Simulation summary

We ran r2SCAN-D4//ωB97X-D3(BJ) on the gas-phase ion-pair formation e⁻ + V(iPr)Cl3 → V(iPr)Cl2⁺ + Cl⁻ + e⁻ (remark: not checked against measurements) and found that its thermochemical threshold energy at 0 K is 7.82 eV.

When L12 ScRh3 is calculated with DFT (r2SCAN) (remark: not checked against measurements), the share of the projected density of states at the Fermi level (Sc s orbitals) is 7 %, the share of the projected density of states at the Fermi level (Sc d orbitals) is 12 %, the share of the projected density of states at the Fermi level (Rh s orbitals) is 5 %, the share of the projected density of states at the Fermi level (Rh p orbitals) is 4 % and the share of the projected density of states at the Fermi level (Rh d orbitals) is 71 %.

We ran B2GP-PLYP-D3(BJ)//ωB97X-D3(BJ) on the gas-phase dissociative electron attachment e⁻ + Ru(allyl)Cl(CO)3 → RuCl(CO)3 + allyl⁻ (remark: not checked against measurements) and found that its thermochemical threshold energy at 0 K is 2.43 eV.

When the gas-phase ion-pair formation e⁻ + Hf(MeCp)(NMe2)2 → Hf(NMe2)2⁺ + MeCp⁻ + e⁻ is calculated with B2GP-PLYP-D3(BJ)//ωB97X-D3(BJ) (remark: not checked against measurements), the thermochemical threshold energy at 0 K is 8.34 eV.

When the gas-phase dissociative ionization e⁻ + Fe(C4H6)(CO) → Fe(CO)⁺ + 1,3-C4H6 + 2 e⁻ (ligand: butadiene) is calculated with B2GP-PLYP-D3(BJ)//ωB97X-D3(BJ) (remark: not checked against measurements), the thermochemical threshold energy at 0 K is 8.88 eV.

We ran ωB97M-V//ωB97X-D3(BJ) on gaseous BClI (name: chloroiodoboron) and found that its change in the cation's energy on relaxing from the neutral's geometry is -1.28 eV and its change in the anion's energy on relaxing from the neutral's geometry is -0.80 eV.

We ran PBEsol ΔSCF on r2SCAN geometries on Ag on Zn's site next to interstitial Zn in wurtzite ZnO (space group P63mc) (charge +1, atom: Ag with 5 O at 2.12 to 2.59 Å and 5 Zn at 2.40 to 2.66 Å, part of the defect) (remark: such values missed their lab check, which had only other elements) and found that its core-level Ag 3d binding-energy shift (relative to Ag on Zn's site at charge -1) is 2.22 eV.

We ran transition-state theory on rev-vdW-DF2//r2SCAN+rVV10 on the reaction InMe3 → InMe2* + Me* (InMe3 = trimethylindium) on bare TiN(100) (1.16 nm² cell, gas at 10 Pa) (remark: this method missed its lab check on sticking probabilities; a structure isn't fully relaxed; the product can fall back, so it assumes a further step that takes 1 s) and found that its log10 of the net rate per site in s⁻¹, ignoring competing reactions (150 °C) is -5.0, its log10 of the net rate per site in s⁻¹, ignoring competing reactions (250 °C) is -6.8, its log10 of the net rate per site in s⁻¹, ignoring competing reactions (350 °C) is -8.0 and its log10 of the net rate per site in s⁻¹, ignoring competing reactions (450 °C) is -8.8.

When a superlattice of alternating (110) layers of perovskite SrTiO3 and LaScO3 (stacking: 1/1 cation planes, applied stress: none, space group: P21) is calculated with DFT (LDA) (remark: not checked against measurements), the computed band gap is 2.95 eV.

When gaseous VO(NH2)3 (name: triamidooxovanadium) is calculated with ωB97M-V without VV10//ωB97X-D3(BJ) (remark: not checked against measurements), the mean static electronic polarizability is 10.4 Å³.

When the reaction ZrCp(NMe2)3 → C11H22N3Zr* + H* (by C-H scission; ZrCp(NMe2)3 = (cyclopentadienyl)tris(dimethylamido)zirconium) on pristine W(110) (at a gas pressure of 10 Pa, in a 1.13 nm² simulation cell) is calculated with transition-state theory on optB88-vdW//r2SCAN+rVV10 (remark: r2SCAN+rVV10 missed its lab check on sticking probabilities; crowded by its periodic images), the log10 of the reverse rate constant in s⁻¹ (250 °C) is 3.1 and the log10 of the reaction probability per collision (250 °C) is 0.0.

We ran DFT (r2SCAN) on F on O's site in monoclinic ZrO2 (space group P21/c) (on the 4e site with 3 Zr + 1 O neighbours at a mean 2.21 Å) and found that its distance from the F atom to its nearest neighbour, Zr (charge 0) is 2.14 Å and its displacement of the F atom from the lattice site (charge 0) is 0.10 Å.

When the reaction Ru(EtCp)2 → C14H17Ru* + H* (by C-H scission; Ru(EtCp)2 = bis(ethylcyclopentadienyl)ruthenium) at a full inhibitor layer of acetylacetone (enol) (bound by Hacac → C5H7O2* + ½ H2; 2.7 per nm²) on bare Cu(111) (1.48 nm² cell) is calculated with optB88-vdW//r2SCAN+rVV10 (remark: not checked against measurements; the inhibitors move aside, over an unknown barrier), the reaction energy (from the separated reactants to the adsorbed products) is 0.62 eV.

We ran CCSD(T)//ωB97X-D3(BJ) on gaseous GeMe3Cl (name: chlorotrimethylgermane) (remark: not checked against measurements) and found that its vertical ionization energy is 10.40 eV and its adiabatic ionization energy is 9.63 eV.

When the reaction TiCp2* → Ti(cyclo[CCHCHCHCH])(Cp)* + H* on Si-terminated C54-TiSi2(111) is calculated with harmonic transition-state theory on optB88-vdW//rev-vdW-DF2 (remark: the same calculation in rev-vdW-DF2 missed its lab check on barriers), the log10 of the forward rate constant in s⁻¹ (200 °C) is 7.0, the log10 of the forward rate constant in s⁻¹ (300 °C) is 7.8, the log10 of the forward rate constant in s⁻¹ (400 °C) is 8.4 and the log10 of the backward rate constant in s⁻¹ (300 °C, per site at unit coverages) is 3.5.

We ran DFT (r2SCAN) on an O atom (bonded to 1 Ga and 2 Zn; to 1 In, 1 Ga and 2 Zn without the defect; 3.24 Å from the defect) at an O vacancy holding two H (charge +2; as one H on metal and a hydroxyl; the missing O was bonded to 3 In and 1 Zn; nearest metals In at 1.8 Å, Zn at 2.0 Å, In at 2.4 Å, In at 2.6 Å and Ga at 3.5 Å) in non-crystalline InGaZnO4 (remark: such values missed their lab check; a learned potential made the glass; includes a lasting rearrangement of the glass) and found that its quadrupole coupling C_Q of ¹⁷O is 3.79 MHz and its field-gradient asymmetry η is 0.53.

We ran hybrid DFT (HSE06) on a defect pair of a Zn vacancy and H in an interstitial position (V_{Zn}–H_{i}) in zinc blende ZnS (space group F-43m) (lowest-energy configuration for each charge state) (remark: not checked against measurements) and found that its relaxation volume (charge -1, Fermi level at the valence band top) is -3.8 Å³, its relaxation volume (charge -1, Fermi level at the conduction band bottom) is -13.9 Å³, its slope of the formation energy with tensile biaxial strain in the (001) plane (charge -1, Fermi level at the valence band top) is 15 meV/%, its slope of the formation energy with tensile strain under uniaxial stress along [110] (charge -1, Fermi level at the valence band top, minimum over orientations) is 0 meV/% and its slope of the formation energy with tensile strain under uniaxial stress along [110] (charge -1, Fermi level at the valence band top, maximum over orientations) is 15 meV/%.

When the etch step *HfF5 + *O + HF(g) + HF(g) → *HfF5-F + *O-H + HF(g) (HF splitting its H-F bond over HfF5 and O, with a second HF as the proton's relay) on HfO2(-111) (monoclinic, fluorinated surface, 18.3 F/nm²) (1.31 nm² surface cell) is calculated with ωB97M-V//r2SCAN+rVV10 (remark: not checked against measurements; the surface is metastable, as it has a lower form), the co-adsorption energy of both molecules before reaction (negative if bound) is -1.48 eV.

When B in an interstitial position (B_{i}) in low quartz (silica) (charge +2, spin 1/2, about C1 symmetry, nucleus: O with 1 B at 1.48 Å and 2 Si at 1.77 to 1.79 Å, 1.48 Å from the atom with the most spin) is calculated with hybrid DFT (HSE06) (remark: this charge is never the stable one), the isotropic ¹⁷O hyperfine coupling a is -65.3 MHz, the axial ¹⁷O hyperfine coupling b (A∥ = a + 2b) is -4.57 MHz, the quadrupole coupling eQVzz/h of ¹⁷O is 6.67 MHz, the field-gradient asymmetry η is 0.32, the net spin on the atom (in its Voronoi cell) is 0.036 electrons and the net s spin on the atom (in its PAW sphere) is 0.006 electrons.

When a single Mn adatom on suspended graphene with a six-atom vacancy formed by removing one hexagonal ring (at its adsorption site) is calculated with r2SCAN+rVV10 (remark: this method missed its lab check), the distance from the sheet's mid-plane is 0.00 Å.

We ran CCSD(T)//PBE0-D3(BJ) on the gas-phase reaction SiMe3(NEt2) + H2O → SiMe2(NEt2)(OH) + CH4 and found that its reaction enthalpy at 298 K is -113.4 kJ/mol.

We ran harmonic transition-state theory on r2SCAN+rVV10//rev-vdW-DF2 on the reaction Ni(dmap)2* → Ni(CH3N(CH2)CH2CH(CH3)O)(dmap)* + H* on Ni(111) (dmap: 1-dimethylamino-2-propoxide) (remark: the same calculation in rev-vdW-DF2 missed its lab check on barriers; its magnetic state may differ from rev-vdW-DF2's) and found that its log10 of the backward rate constant in s⁻¹ (300 °C, per site at unit coverages) is 1.6.

When the gas-phase dissociative electron attachment e⁻ + MgCl(OtBu) → Mg(OtBu) + Cl⁻ is calculated with PBE0-D3(BJ)//ωB97X-D3(BJ) (remark: not checked against measurements), the thermochemical threshold energy at 0 K is 1.13 eV.

We ran r2SCAN+rVV10 on HfO2:(Nb,N) in the polar Pca2₁ phase, 6.25% cation-site Nb and 3.12% anion-site N (unstressed, disorder represented by a single Hf30Nb2O62N2 quasirandom cell) and found that its density is 10.305 g/cm³ and its effective polar phonon frequency is 311 cm-1.

When the band of the rock of CH3 bonded to N (mixed with the rock of CH3 bonded to C; the lower in wavenumber of 2 such; 5 modes per cell) at the reacting site after the step Si-H* + Hf(NEtMe)4 → Si-Hf(NEtMe)3* + HNEtMe on hydrogen-terminated silicon (100)-(2×1) with one hydrogen atom at each end of every dimer (cell area 1.2 nm²) is calculated with r2SCAN+rVV10 (remark: the product may have lower forms), the harmonic wavenumber (intensity-weighted mean) is 1114 cm-1.

We ran r2SCAN+rVV10 on the band of the bend of NH bonded to two Si (mixed with the wag of NH2 bonded to Si; torsion of NH2 bonded to Si; the 3rd highest in wavenumber of 3 such; one mode per cell) at the reacting site after the step Mo(CO)6 → Mo(CO)5* + CO on β-Si3N4(0001) surface terminated with 6.0 NH2 and 6.0 NH per nm² (cell area 1.5 nm²) (remark: such values missed their lab check in r2SCAN+rVV10; the product may have lower forms) and found that its harmonic wavenumber is 715 cm-1 and its harmonic wavenumber with D in place of H is 508 cm-1.

We ran DFT (r2SCAN) on Zn diffusion by exchange with a vacancy in tantalum carbide (space group Fm-3m) (substitutional on the C site, paired with a C vacancy, chemical potentials limited by the elemental phases or spontaneous vacancy formation, competing compounds neglected) (remark: this method missed its lab check; diffusion in real samples may be far faster) and found that its activation energy of diffusion with equilibrium vacancies (Ta-rich) is 2.96 eV and its activation energy of diffusion with equilibrium vacancies (C-rich) is 3.59 eV.

When a Ga atom (bonded to 4 O; 2.33 Å from the defect) at interstitial H (charge +1; as a hydroxyl; nearest metals Ga at 2.3 Å, Ga at 2.6 Å, Ga at 2.6 Å, Ga at 2.7 Å and Ga at 2.9 Å) in non-crystalline In-Ga oxide of metal composition In:Ga = 1:5 is calculated with DFT (r2SCAN) (remark: not checked against measurements; a learned potential made the glass; without the cell's charged background, about 0.2 eV higher per unit of positive charge; with the core hole its sign may differ), the initial-state Ga 1s binding-energy shift (relative to its element's mean in the defect-free film) is 0.41 eV and the initial-state Ga 1s binding-energy shift (relative to the same atom without the defect) is 0.29 eV.

We ran detailed balance with unit sticking on optB88-vdW//rev-vdW-DF2 on Co(iPr-amd)2 adsorbed on Si-terminated CoSi2(111) (iPr-amd: N,N'-diisopropylacetamidinate) (remark: the same calculation in rev-vdW-DF2 missed its lab check on binding energies) and found that its log10 of the desorption rate constant in s⁻¹ (200 °C) is -7.1, its log10 of the desorption rate constant in s⁻¹ (300 °C) is -2.0 and its log10 of the desorption rate constant in s⁻¹ (400 °C) is 1.6.

We ran hybrid DFT (HSE06) on a substitutional Sb dopant (SbTe) in t-tellurium and found that its distance from the Sb atom to its nearest neighbour, Te (charge -1) is 2.84 Å and its displacement of the Sb atom from the lattice site (charge -1) is 0.16 Å.

We ran scalar-relativistic r2SCAN on a two-atom system of uncharged Mn and Ba in free space (energetically lowest electronic state obtained) and found that its highest occupied orbital energy (0.3 Å apart) is -3.33 eV, its highest occupied orbital energy (0.35 Å apart) is -4.42 eV, its highest occupied orbital energy (0.4 Å apart) is -4.79 eV, its highest occupied orbital energy (0.45 Å apart) is -3.07 eV, its highest occupied orbital energy (0.5 Å apart) is -2.58 eV and its highest occupied orbital energy (0.6 Å apart) is -2.46 eV.

We ran HSE06-D3(BJ) on r2SCAN+rVV10 geometries on a heterostructure of monolayer PtSe2 on polar monolayer CuInP2Se6 (√3×√3 on 1×1 cells, rotated by 30°, the polar layer strained to fit, as the polar layer's dipole switches from away from PtSe2 to toward it) (remark: not checked against measurements; probably too large, from the D3 term) and found that its change in energy is -2.66 meV/Å².